First-principles data

## adsorbate-free W (110) facet, surface W atom (bonded to 10 W, and to F of the adsorbate; 0.1 Å above the adsorbate-free surface's top heavy atom; one of 3 alike) beside intact adsorbed HfF4, coverage 0.88 per nm²
r²SCAN on r²SCAN+rVV10 geometries results
Q_Bader of W (ground state): 0.28 e
net Bader charge of the core-ionized tungsten atom, core-hole charge included: -0.30 e
initial-state ΔBE(W 4f7/2) range across like atoms (max − min): 0.20 eV